* Sc₃CoPt₂ (P4/mmm, tetragonal), pressure: 8 GPa: r2SCAN-L density of states within about 0.2 eV of the Fermi level 0.471 states/eV per atom, spin polarisation near the Fermi level 9.63 %
* TaNbNiAl5 (Pmm2): LDA density of states within about 0.2 eV of the Fermi level 0.632 states/eV per atom
* Mg₄CuPdGe₂ (P6̄m2, hexagonal), uniaxial strain ε = +1% along [11̄00]: PBEsol density of states within about 0.2 eV of the Fermi level 0.354 states/eV per atom, energy relative to the unstrained cell 0.273 meV/atom, uniaxial stress, positive in tension 0.564 GPa
* W₄IrRh₃ (Fmm2, orthorhombic): AM05 density of states within about 0.2 eV of the Fermi level 0.703 states/eV per atom
* ReFe (Pmma, orthorhombic): LDA density of states within about 0.2 eV of the Fermi level 0.986 states/eV per atom, mean Fermi velocity 3.818 10⁵ m/s
* UCu₂As₂ (P3̄m1, trigonal): PBEsol density of states within about 0.2 eV of the Fermi level 0.906 states/eV per atom, spin polarisation near the Fermi level 99.49 %, largest spin moment on one atom 1.831 μB
* Ga₄N₂PSb (Cm, monoclinic): r2SCAN+rVV10 density of states within about 0.2 eV of the Fermi level 0.129 states/eV per atom
* WPd₄ (I4/m, tetragonal): PBEsol (remark: doubtful: the average over energy may be far from the value at the Fermi level itself, and can even change the other way) density of states within about 0.2 eV of the Fermi level 0.751 states/eV per atom
* MnCo₄Al₂Cd (Pmmm, orthorhombic), at the lattice parameters of MnCo₄Al₂In: mBEEF density of states within about 0.2 eV of the Fermi level 0.536 states/eV per atom, spin polarisation near the Fermi level -1.79 %, largest spin moment on one atom 3.206 μB
* FeCoNi₂B₄ (Pm, monoclinic), uniaxial strain ε = +3% along [100]: PBEsol density of states within about 0.2 eV of the Fermi level 0.458 states/eV per atom, energy relative to the unstrained cell 7.408 meV/atom, uniaxial stress, positive in tension 9.916 GPa
* Au₂Ag₆Bi (Immm, orthorhombic), under +2.25% shear between [100] and [001]: HSE06 (remark: doubtful) density of states within about 0.2 eV of the Fermi level 0.219 states/eV per atom
* Ru₅Ge (Cmmm, orthorhombic), under +3% shear between [001] and [100]: optPBE-vdW density of states within about 0.2 eV of the Fermi level 1.105 states/eV per atom